Formula; Symmetry; Case; Method; Remark; ΔE_b for electron capture, q = +3 (classical, from potential energy curves along the configuration coordinate) [eV]; Marcus electron-capture barrier, q = +3 [eV]; Marcus barrier for valence-band hole capture by the +2 charge state [eV]
InGaZnO4; P2/m; vacancy of O next to interstitial H, with its cations ordered, on the O site with 1 Ga + 3 In neighbours at a mean 2.15 Å, net spin 0 μB at charge +3 and 1 μB at charge +2, in a metastable form at charge +2; r2SCAN; "one charge is never the lowest (negative U); the pair isn't bound at some charges; from an extrapolated curve; such barriers missed their lab check, and real ones can be far lower"; 0.06; 0.08; 0.29